HfTaIr4Zn2 (space group P4/mmm) was studied in r2SCAN, where its atomic volume equals 15.2 Å³ per atom. Within r2SCAN+rVV10, Nb3MoCN2 (space group Immm) is found to have an atomic volume of 11.7 Å³ per atom. PbCd4Te2Se3 (space group Cm) was studied in LDA, where its atomic volume equals 30.7 Å³ per atom. W3MoC4 (space group Amm2) was studied in r2SCAN, where its atomic volume equals 10.4 Å³ per atom.